Calculated properties

Formula  Symmetry  Case  Functional  Remark  Substitution energy [eV]
zirconium titanium silicide Zr3Ti2Si3  P63/mcm, hexagonal  W replacing Ti (WTi), substitution level 1/8  r²SCAN  -  0.70
Pt-Ni-Al compound Pt3NiAl4  R3, rhombohedral  Zn replacing Ni (ZnNi), substitution level 1/4  PBE  doubtful: it includes the strain energy of another functional's geometry  0.84
Heusler SnCo2V  -  Sb replacing Sn (Sb_Sn), substitution level 1/8  MACE-MPA-0 (machine-learned potential)  -  0.27
indium gallium aluminum phosphide In3Ga2AlP6  P1, triclinic  Cd replacing In (CdIn) (site 1 of 2), substitution level 1/9  SevenNet-l3i5 (machine-learned potential)  -  0.53
rock salt RbH  #225  potassium substituting for rubidium, 1 in every 27 substituted  PBEsol  doubtful  -0.03
hcp indium  -  substitutional Nb impurity (NbIn), substitution level 1/36  LDA  doubtful: it includes the strain energy of another functional's geometry  1.35
Sn2TaS3Se3  -  I replacing S (IS) (site 1 of 3) in a sheet, substitution level 1/9  r²SCAN  -  0.10
Bi3SbTe6  -  Mg replacing Bi (MgBi) (site 2 of 3) in a sheet, substitution level 1/6  MACE-MPA-0 (machine-learned potential)  -  -0.72
Nb2Ti2CN3  I4/mmm, tetragonal  Pb replacing Nb (PbNb), substitution level 1/8  PET-MAD-S 1.6 (machine-learned potential)  -  7.07
MoSeTe  P-6m2  P substituting for Se, 1 in 8  LDA  -  0.96
tungsten digermanide (WGe2)  I4/mmm, tetragonal  Ga replacing Ge (GaGe), substitution level 1/18  optB88-vdW  doubtful: it includes the strain energy of another functional's geometry  -0.38
tantalum pentoxide (Ta2O5)  Pbam, orthorhombic  Nb replacing Ta (NbTa), substitution level 1/8  PET-OMat-S+D3(BJ) (machine-learned potential)  -  1.11
Cr3Si-type OsMo3  -  Au replacing Os (AuOs), substitution level 1/8  LDA  doubtful: it includes the strain energy of another functional's geometry  0.60
GeSi4  C2/m, monoclinic  Ga replacing Ge (GaGe), substitution level 1/6  revTPSS  doubtful: it includes the strain energy of another functional's geometry  0.51
ThGeTe  I4/mmm, tetragonal  Cl replacing Te (ClTe), substitution level 1/10  PBEsol  -  -0.71
PbFCl-type BaFI  -  Te replacing I (TeI), substitution level 1/8  r²SCAN+D3(BJ)-ATM  -  2.65
gallium aluminum antimonide GaAl2Sb3  P3m1, trigonal  Si replacing Sb (SiSb) (next to 1 Al and 3 Ga), substitution level 1/12  PBE+D3(BJ)  -  0.88
ReHfS2Se2  P-6m2, hexagonal  As replacing Se (AsSe), at a (0001) biaxial strain of +2.4% (ordered structure's axes), site fraction 1/8  MACE-MPA-0 (machine-learned potential)  doubtful: it includes the strain energy of another functional's geometry  1.81
Sn5Ge3Si2  Cm  Sb substituting for Sn (next to 4 Sn), 1 in 15  r²SCAN  -  0.29
InScN2  Cm  Ge substituting for N (site 2 of 6), 1 in 18  PBEsol  -  3.68
scandium aluminum selenide ScAlSe3  P3m1, trigonal  Cd replacing Al (CdAl), substitution level 1/7  LDA  doubtful: it includes the strain energy of another functional's geometry  1.02
indium aluminum arsenide In3Al2As5  Cm, monoclinic  Te replacing As (TeAs) (site 2 of 5), substitution level 1/15  PBE+D4  -  0.74
orthorhombic lanthanum scandate  Pnma, orthorhombic  Bi replacing La (BiLa), substitution level 1/8  PBE  doubtful: it includes the strain energy of another functional's geometry  6.17
copper indium oxide (CuInO2)  C2/m, monoclinic  Zn replacing Cu (ZnCu), 1-in-9 doping, with +0.75% equibiaxial strain parallel to (11-20)  LDA  doubtful: it includes the strain energy of another functional's geometry  -0.34